Calculated properties

ωB97X-D3(BJ) predicts that the gas-phase oxidative addition TaHCp2 + Si2H6 → TaH(SiH3)2Cp2 (remark: spin-contaminated) has a ΔS‡(298 K, 1 bar) relative to separated reactants on the singlet surface of -177.5 J/(mol K) and a ZPVE term in the enthalpy barrier for the singlet channel with respect to infinitely separated reactants of 4.7 kJ/mol. r2SCAN+rVV10 on rev-vdW-DF2 geometries gives an ordered monolayer of the aminosilane C11H19NSi (O-H* + R-SiMe2(NMe2) → O-SiMe2R* + HNMe2, R = benzyl) on 4H-SiC(0001), with one OH on each top Si atom (2.04 molecules per nm², 1 per cell) (remark: not checked against measurements; on the hexagonally stacked one of this polytype's two terraces) an energy of reaction per attached molecule starting from the unfunctionalised substrate and the gas (negative if downhill) of -0.66 eV. DD-PBE0 on HSE06 geometries gives a Pt atom occupying a Ti lattice site (Pt$_\text{Ti}$) in tetragonal SrTiO$_{3}$ [#140] (charge -1, spin 1/2, about C1 symmetry, nucleus: Ti with 6 O at 1.81 to 2.06 Å, 3.94 Å from the atom with the most spin) (remark: hardly checked against measurements for such a metal; some of the distortion may be the host's own) an isotropic HFCC of titanium-47 of -7.24 MHz and a ⁴⁷Ti anisotropic hyperfine coupling b (A∥ = a + 2b) of -1.86 MHz. HSE gives the Ge–N complex (Ge$_\text{Al}$–N$_\text{i}$) in AlN (charge +1, spin 1/2, about Cs symmetry, nucleus: Al with 4 N at 1.84 to 1.88 Å, 2.54 Å from the atom with the most spin, mean of 2 alike) a quadrupole coupling constant C$_{Q}$(²⁷Al) of 10.1 MHz, an asymmetry of the EFG tensor of 0.22, an integrated spin magnetization in the atom's Voronoi volume of 0.025 electrons, a N$_{s}$↑ − N$_{s}$↓ in the atom's PAW sphere of 0.006 electrons, a p contribution to the site's PAW-sphere spin magnetisation of 0.017 electrons and a d-orbital spin population in the atom's PAW sphere of 0.009 electrons. HSE predicts that an H interstitial near the HfO$_{2}$/GaN(0001) interface (1.0 Å into the amorphous HfO2 from interface 1, the Ga face, (0001), of GaN against HfO2, bonded to 1 O at charge +1, bonded to 2 Hf at charge -1) (remark: one site in one model; shallow levels aren't counted) has a q(E$_{F}$ = E$_{VBM}$), GaN of 1 e and a q(E$_{F}$ = E$_{CBM}$), GaN of -1 e. HSE06 ΔSCF on r2SCAN+rVV10 geometries predicts that a Cl atom (in C10H10ClHf; bonded to Hf; accepting an H bond from O) of reacted HfCp2Cl2 (split into C10H10ClHf (on O) and Cl (on Zr)) on surface-hydroxylated m-ZrO$_{2}$($\bar{1}$11) (4.5 OH_br/nm²) (coverage 0.75 per nm²) (remark: not checked against measurements; other products may be lower) has a core-level Cl 2p3/2 binding-energy shift (relative to Cl bonded to Hf in gaseous HfCp2Cl2) of -0.45 eV. LAK on r2SCAN geometries gives a Ga atom (neighbours O at 1.77, 1.87 and 1.90 Å; H at 1.74 Å; nearest metal Ga at 3.15 Å; 1.74 Å from the defect) at an O vacancy holding one H (charge +1; as H on metal; the missing O was bonded to 1 In and 2 Ga; nearest metals Ga at 1.8 Å, Ga at 1.9 Å, In at 2.4 Å, Ga at 3.2 Å and Ga at 3.5 Å) in amorphous phase of In-Ga-Zn-O with 1:4:1 cation stoichiometry (remark: such values missed their lab check; a learned potential made the glass) a C_Q(⁷¹Ga) of -24.9 MHz and an asymmetry η$_{Q}$ of the quadrupole coupling tensor of 0.78. rev-vdW-DF2 predicts that an ordered monolayer of the amine C4H11N (R-NH2 → RNH2*, R = butyl) on pristine (111) facet of Al (4.15 molecules per nm², 2 per cell) (remark: not checked against measurements) has a substrate workfunction (WF) before SAM deposition of 4.23 eV. rev-vdW-DF2//r2SCAN+rVV10 gives the reaction Si(Me2amd)2* + H(Me2amd)(g) → Si(Me2amd)3* + H* (on O) (Me2amd = N,N'-dimethylacetamidinate) at a top Si atom (originally bonded to 4 O) on amorphous SiO2 with 1.4 free OH per nm² (1.45 nm² cell) (remark: not checked against measurements; a state may be metastable; another Si also takes a fifth neighbour, which the equation doesn't show; one patch of a glass that a learned potential made; the site is in a strained three-membered ring; the surface is metastable, as it has a lower form) a reaction energy of ligand uptake of 0.30 eV. HSE gives a Ti interstitial defect (Ti$_\text{i}$) in Ge (at the measured lattice, charge +1, spin 3/2, about Td symmetry, nucleus: Ge with 4 Ge at 2.44 to 2.52 Å and 1 Ti at 2.88 Å, 2.88 Å from the atom with the most spin, mean of 6 alike) (remark: the isotropic part lacks core polarization) an isotropic hyperfine coupling A$_{iso}$ of the ⁷³Ge nucleus of 0.33 MHz and a b(⁷³Ge) (hyperfine tensor with A∥ = a + 2b) of -1.42 MHz. harmonic transition-state theory on r2SCAN+rVV10//rev-vdW-DF2 gives the reaction Ir(EtCp)(cod)* → Ir(cyclo[C(CHCH3)CHCHCHCH])(cod)* + H* on Ir(211) (cod: 1,5-cyclooctadiene) (remark: the same calculation in rev-vdW-DF2 missed its lab check on barriers; an adsorbate's ring lies on the surface, and has nearly left its metal) a log10 k$_{fwd}$ (s⁻¹) at 200 °C of 6.8, a log10 k$_{fwd}$ (s⁻¹) at 300 °C of 8.0, a log10 k$_{fwd}$ (s⁻¹) at 400 °C of 8.8 and a lg(k$_{rev}$/s⁻¹) at 300 °C, site-normalised, unit coverages of -3.8. RPBE//rev-vdW-DF2 gives the CH$_{3}$CH$_{2}$I* → CH$_{2}$CH$_{2}$I* + H* step on ruthenium(0001) carrying 3.1 preadsorbed N,N'-dimethylacetamidinate (Me-amd) ligands per nm² (1.59 nm² cell, Me-amd: N,N'-dimethylacetamidinate) (remark: only an estimate, as no saddle converged; a reactant or product has no intact minimum; further bonds break past the saddle; the reactant is unbound in this method, so this means little) a forward barrier E$_{a}$,fwd, referenced to the adsorbed reactant of 1.17 eV. harmonic transition-state theory on optB88-vdW//rev-vdW-DF2 gives the loss of one H atom from adsorbed HCOOH to the Rh(211) surface, leaving COOH* and H*, at a CO precoverage of 9.4 per nm² (1.07 nm² cell) (remark: the same calculation in rev-vdW-DF2 missed its lab check on clean surfaces' barriers; the barrier may be too high, as the path starts above the reactants' lowest state; any barrier to entering the layer is left out) a log10 of the reactive uptake coefficient at 300 °C, excluding site blocking by the layer of -6.2. HSE predicts that a substitutional chlorine impurity (Cl_O) in an amorphous oxide of In and Zn in the atomic ratio 1:1 (at an O site originally bonded to Zn at 1.93 Å, In at 2.11 Å, In at 2.13 Å, In at 2.62 Å) (remark: a learned potential made the glass; not checked against measurements; one site in one model; includes a lasting rearrangement of the glass) has a Fermi level, counted upwards from the conduction band minimum, at which the ion takes two electrons and parts into a neutral O vacancy and a distant ion (charge +1) of 0.97 eV. GGA-PBEsol predicts that Si replacing Ru at the coincidence interface between RuAl(110) and Ti(0001) (one solute atom per 1.26 nm², matched at 10:18 surface cells, rotated by 5.3°, Ti strained by -2.2% and -4.2%) (remark: not checked against measurements; an idealized interface, with no sites tried inside the Ti) has an E$_{seg}$,min (from a substitutional site in bulk RuAl, negative if bound) of -0.05 eV. DD-RSH-CAM gives a Mo atom occupying a Zr lattice site (Mo$_\text{Zr}$) in zircon-type ZrSiO$_{4}$ a nearest-neighbour Mo–O distance, charge state +2 of 1.98 angstrom, a Mo displacement from the ideal lattice site, charge state +2 of 0.00 angstrom, a nearest-neighbour Mo–O distance, charge state +1 of 2.07 angstrom, a Mo displacement from the ideal lattice site, charge state +1 of 0.00 angstrom, a nearest-neighbour Mo–O distance, charge state 0 of 2.04 angstrom and a Mo displacement from the ideal lattice site, charge state 0 of 0.19 angstrom. LAK on r2SCAN geometries gives InAlP$_{2}$:Sn (P-4m2, [Sn] = 3.4×10²⁰ cm⁻³, 3.12% of Al sites) (ordered alloy, periodic array of neutral dopants, at the undoped r2SCAN lattice, no spin-orbit coupling) (remark: not checked against measurements) a fraction of the conduction band edge state on tin of 1.6 % and a CBM spin splitting (minority − majority) of 0.007 eV. LAK ΔSCF on r2SCAN geometries predicts that a hydroxyl's O at interstitial H (charge -1; with two electrons trapped on metals) in amorphous In-Zn oxide (In:Zn = 5:1) (remark: a learned potential made the glass; most sites may ionize in a larger cell; some sites aren't minima in HSE06; most sites include a lasting rearrangement of the glass; most sites are probably less stable than at charge +1) has a dispersion (1 s.d.) of oxygen 1s core-level shifts among 29 sites of 0.46 eV. r²SCAN predicts that a periodically ordered alloy containing 1 Be_In per 8 In lattice sites in InP [#216] (neutral In7BeP8 cell of symmetry F-43m, in shear on (111) along [11-2], other stresses relaxed) has a change in volume when sheared to 1.4% strain of 0.0 %, a change in volume when sheared to 3.5% strain of 0.0 %, a change in volume when sheared to 7% strain of -0.1 %, a change in volume when sheared to 10.5% strain of -0.3 %, a change in volume when sheared to 14% strain of -0.6 % and a change in volume when sheared to 17.5% strain of -0.9 %. r2SCAN ΔSCF on r2SCAN+rVV10 geometries gives a C atom (bonded to 3 H and N; one of 2 alike) of intact adsorbed SiMe3(NMe2) on bare Si$_{0.5}$Ge$_{0.5}$(100) slab with surface dimers buckled in a p(2 × 2) pattern (coverage 0.82 per nm²) (remark: not checked against measurements; one random arrangement of the alloy) a shift in carbon 1s binding energy from its value for C bonded to 3 H and one N in N,N-dimethyltrimethylsilylamine vapour of -0.11 eV, an initial-state term of the carbon 1s core-level shift (CLS), taking carbon bonded to 3 H and N in an isolated (CH₃)₃SiN(CH₃)₂ molecule as zero of 1.90 eV and a final-state term of ΔE$_{B}$(C 1s) relative to C bonded to 3 H and N in gaseous (CH3)3SiN(CH3)2 of -2.01 eV. PBEsol on rescaled r2SCAN geometries predicts that interstitial N in Ta2AlC [P63/mmc] (under 1 bar each of NH3 and H2, if no compound forms) (remark: not checked against measurements; beyond the dilute limit, so only a formal value) has a log10 of the nitrogen solubility (atoms per host atom) at 100 °C of 9.3, a log10 of the nitrogen solubility (atoms per host atom) at 400 °C of 5.4 and a log10 of the nitrogen solubility (atoms per host atom) at 800 °C of 3.8. ωB97M(2) with measured sublimation enthalpies and rev-vdW-DF2's formation energy of the solid predicts that the reaction 4 Al(CH3CH(CH2)CH3)3(g) + 9/2 [Cu(Me-amd)]2(g) → Cu9Al4(s) + 9 HMe-amd(g) + 12 CH3C(CH2)CH3(g) + 3/2 H2(g) (HMe-amd: N,N'-dimethylacetamidine, Me-amd: N,N'-dimethylacetamidinate) (remark: the same calculation in ωB97M-V missed its lab check) has a ΔH$_{r}$ at 298 K of 2.97 eV. HISS predicts that oxygen vacancy in amorphous indium–tin–zinc oxide (In:Sn:Zn atomic ratio 3:1:2) (mean over sites) (remark: a learned potential made the glass; leaves out levels buried in the valence band, so may be too shallow; some of its traps are shallow in r2SCAN, and may ionise in a larger cell) has a filled Kohn-Sham defect level relative to the conduction band minimum, charge 0 of -1.34 eV. ωB97M-V//ωB97X-D3(BJ) gives the gas-phase dissociative ionization e⁻ + Sb(SiMe3)Cl2 → SbCl2⁺ + SiMe3 + 2 e⁻ (remark: not checked against measurements) a thermochemical reaction threshold ΔE(0 K) of 10.94 eV. r2SCAN ΔSCF on r2SCAN+rVV10 geometries predicts that a B atom (in BCl2; bonded to 2 Cl, and to 2 O of the surface) of reacted BCl3 (split into BCl2 (on O) and Cl (on Al)) on hydroxylated α-Al2O3(0001), with 5.1 terminal OH and 5.1 bridging OH per nm² (coverage 0.73 per nm²) (remark: its lab check passed, but had no case like this; other products may be lower) has a binding energy E$_{b}$ of the boron 1s level with respect to the vacuum level of the surface without adsorbates (calibrated to one measured line) of 198.84 eV. optB86b-vdW on r2SCAN geometries predicts that K migration by the vacancy mechanism in V2AlC [P63/mmc] (on Al's site, paired with a vacancy of Al) (remark: not checked against measurements) has a solute–vacancy binding enthalpy at 0 K (positive when the pair is bound) of 0.86 eV. RPBE//rev-vdW-DF2 predicts that the dissociation of BHN(C(CH$_{3}$)(NCH$_{3}$))(CH$_{3}$)* into Me-amd* and BH* on Co(0001) (Me-amd: N,N'-dimethylacetamidinate) (remark: not checked against measurements) has a surface reaction energy ΔE, each adsorbate in its own cell of 0.21 eV. r²SCAN predicts that the O–S complex (O$_\text{C}$–S$_\text{C}$) in cubic diamond (C) (in its lowest form at each charge) has a charge-state +1 relaxation volume, Fermi level pinned to the valence band edge of 11.7 Å³, a defect relaxation volume in charge state +1 at E$_{F}$ = E$_{CBM}$ of 12.5 Å³, a lowest (most negative or least positive) strain derivative of the formation energy among defect orientations, (001) biaxial tension, charge state +1, Fermi level at the valence band maximum of -687 meV/%, a maximum dE_f/dε over defect orientations for biaxial tensile strain in the (001) plane, q = +1, E$_{F}$ at the VBM of -394 meV/%, a strain derivative of the defect formation energy for uniaxial stress along [110] (tensile strain positive), charge state +1, E$_{F}$ at the VBM, minimum over defect orientations of -366 meV/% and a maximum strain derivative of the defect formation energy over orientations, uniaxial tension along [110], charge state +1, Fermi level at the VBM of -125 meV/%. PBEsol on r2SCAN geometries predicts that N on O's site (1.8 Å into the orthorhombic Hf0.5Zr0.5O2 from the electrode's outer plane that the polarization points away from; nearest its centre are N at 0.0 Å, W at 1.9 Å and Zr at 2.1 Å) in a stack of W(001)/o-Hf$_{0.5}$Zr$_{0.5}$O$_{2}$/W(001) capacitor (remark: atoms' shifts narrowly missed their lab check; one small model of the interface) has an initial-state contribution to the defect-induced W 4f binding-energy shift of an atom 1.9 Å from the defect's center of 0.06 eV, an initial-state contribution to the defect-induced Zr 3d binding-energy shift ΔE$_{B}$ of an individual atom 2.1 Å from the defect center (algebraically lower of 2 distinct shifts at that distance) of -0.12 eV, an initial-state ΔBE(Zr 3d) due to the defect (single atom, higher ΔBE of 2 site types 2.1 Å from defect center) of 0.22 eV, an initial-state contribution to the defect-induced O 1s binding-energy shift ΔE$_{B}$ of an individual atom 2.8 Å from the defect center (algebraically lower of 2 distinct shifts at that distance) of -0.06 eV, an initial-state ΔBE(O 1s) due to the defect (single atom, higher ΔBE of 2 site types 2.8 Å from defect center) of 0.29 eV and an initial-state contribution to the defect-induced O 1s binding-energy shift of an atom 3.0 Å from the defect's center of -0.01 eV. rev-vdW-DF2 predicts that the WOF$_{4}$ adsorbate on a tetragonal WSi$_{2}$(112) slab with Si termination and a pre-existing O adlayer of 12.1 atoms nm⁻² (1.24 nm² cell) (remark: the surface itself rearranges; an adsorbed state may be short-lived; it may split as it lands; may include a further rebuilding of the surface) has a shortest F-Si distance (adsorbate F, surface Si) of 1.74 angstrom, a longest W-F bond length in the adsorbate of 2.19 angstrom and a W–O bond length in the adsorbate of 1.68 angstrom. r2SCAN ΔSCF on r2SCAN+rVV10 geometries predicts that a C atom (bonded to H and 2 C; C-C 1.38 to 1.43 Å) of intact adsorbed Pt(MeCp)Me3 on bare (10$\bar{1}$0) face of GaN (coverage 1.01 per nm²) (remark: its lab check passed, but had no case like this; partly dissociated, with a bond stretched by over 18%; at best metastable, as a reacted form is lower) has a binding energy E$_{b}$ of the carbon 1s level with respect to the vacuum level of the surface without adsorbates (calibrated to one measured line) of 289.15 eV. DD-PBE0 predicts that interstitial H in amorphous In-W-Zn oxide (In:W:Zn = 3:1:2) (Fermi level at the conduction band minimum, against ½H2) (remark: a learned potential made the glass; the activation energy is too high, to judge by measurements on In-Ga-Zn oxides) has a sample-to-sample standard deviation of the sum of the lowest formation energy and the long-range migration barrier, charge state +1 of 0.05 eV.